| Crystal | Symmetry | Case | Functional | Remark | Result |
|---|---|---|---|---|---|
| Ag12InSn3 | P4/mmm, #123 | neutral Ag vacancy (V_Ag) (site 3 of 5), 32-atom supercell, elemental reference states | vdW-DF | doubtful: it includes the strain energy of another functional's geometry | ΔE_f 0.2 eV |
| V6RhNi | Pm-3, #200 | - | AM05 | doubtful: it includes the strain energy of another functional's geometry | E_form -0.2 eV/atom |
| Ru2Co2NiAl5 | Amm2, #38 | - | DFT-PBEsol | - | average volume per atom 12 Å³ per atom |
| CaLa2Zn | P4mm, #99 | neutral La vacancy (V_La) (13-fold site), simulation box of 32 atoms | DFT (r2SCAN) | - | D(E) averaged from about 0.4 eV below to about 0.4 eV above E_F 1.093 states/eV per atom |
| Sn4RuP4 | P1, #1 | - | hybrid DFT (HSE06) | - | volumetric mass density 5.923 g/cm³; average nearest-neighbor distance ⟨d_NN⟩ 2.471 Å; unit cell dimension a 5.411 Å; cell parameter along the b axis 6.129 Å; lattice parameter c 6.737 Å; average bond length from Sn to its 4 closest atoms 2.576 Å |
| Ba4Bi2O | P21/m | neutral Ba vacancy (site 3 of 3), 28-atom cell | DFT (r2SCAN) | - | mean outward NN displacement Δr around the defect 0.335 Å; max. displacement of host atoms 0.353 Å |
| Zr6FeSi2 | P31m, #157 | neutral Si vacancy (V_Si), simulation box of 27 atoms | DFT-PBEsol | - | D(E) averaged from about 0.4 eV below to about 0.4 eV above E_F 1.070 states/eV per atom |
| Ga2TeSe | P63mc, #186 | nanosheet, 2-layer stack | HLE16 | - | hole conductivity effective mass (directional harmonic mean) 3.080 m0 |
| Pd6AlSn2 | P-62m, #189 | (10-10) slab, 18.2 Å thick film | SG4 | - | D(E) averaged from about 0.2 eV below to about 0.2 eV above E_F 0.333 states/eV per atom |
| Cd3Hg2S2Te3 | R3m, #160 | (11-20) slab, 8.8 Å thick film | mBEEF | - | computed band gap 1.4 eV |
| Ag2CuAsS4 | I-4, #82 | Hg-for-Ag substitution (Hg_Ag) (site 1 of 2), 1/8 substitution | r²SCAN+rVV10 | - | energy of substitution 0.8 eV |
| Ti3Nb2Al2 | R-3m, #166 | neutral Nb-on-Ti antisite (Nb_Ti) (next to 6 Al, 2 Nb and 6 Ti), 28-atom supercell, elemental reference states | DFT (r2SCAN) | - | ΔE_f 0.2 eV |
| NiBF5 | C2/c, #15 | - | r²SCAN+rVV10 | not the ground state | largest local magnetic moment (spin contribution) 1.765 μ_B |
| CoAuSn6 | R-3, #148 | Pt-for-Au substitution (Pt_Au), 1/4 substitution | hybrid DFT (HSE06) | - | D(E) averaged from about 0.4 eV below to about 0.4 eV above E_F 0.397 states/eV per atom |
| NiAs-type SnCu | P63/mmc | - | DFT (LDA) | - | D(E) averaged from about 0.4 eV below to about 0.4 eV above E_F 0.329 states/eV per atom |
| WV2O6 | P42/mnm, #136 | (100) slab, 9.3 Å thick film | DFT (r2SCAN) | doubtful: the result may owe much to the strain of another method's geometry | E_surf 1.2 J/m^2 |